Calculated properties

MnNiAsBr (P3m1), at 8 GPa by PBEsol -> volume change -10.14 %